First-principles data

When MnZnSeTe (P3m1) is calculated with LDA (remark: not the ground state), the average DOS within approximately ±0.2 eV of the Fermi level is 0.519 states/eV per atom, the average v_F is 3.463 10⁵ m/s, the spin polarisation of the electronic states near the Fermi level is -9.22 % and the maximum local spin moment is 4.012 μB. When HfTaSnS6 (P3m1) (at 1 GPa) is calculated with PBE+SOC, the average DOS within approximately ±0.2 eV of the Fermi level is 0.250 states/eV per atom. When Cu3Mg2CdSb4 (P-42m) is calculated with LDA, the average DOS within approximately ±0.2 eV of the Fermi level is 0.397 states/eV per atom. We ran PBE on PtPd3SiGe3 (Pm) (constrained to the PtNi3SiGe3 lattice) and found that its average DOS within approximately ±0.2 eV of the Fermi level is 0.219 states/eV per atom. We ran PBE on V2O3 (vanadium sesquioxide) (R-3m) and found that its average DOS within approximately ±0.2 eV of the Fermi level is 0.423 states/eV per atom. When Ni4FeRu3 (R-3m) (at 5 GPa) is calculated with PBE, the average DOS within approximately ±0.2 eV of the Fermi level is 1.445 states/eV per atom, the spin polarisation of the electronic states near the Fermi level is -12.88 % and the maximum local spin moment is 2.430 μB. We ran revTPSS on B20 manganese monosilicide (P213) and found that its average DOS within approximately ±0.2 eV of the Fermi level is 0.517 states/eV per atom, its spin polarisation of the electronic states near the Fermi level is -72.76 % and its maximum local spin moment is 1.059 μB. Measurements on it find an ordered moment of 0.4 μB (B20, for Mn, approximate, helical ordered state). When Pb3Si (P3m1) is calculated with WC, the average DOS within approximately ±0.2 eV of the Fermi level is 0.405 states/eV per atom.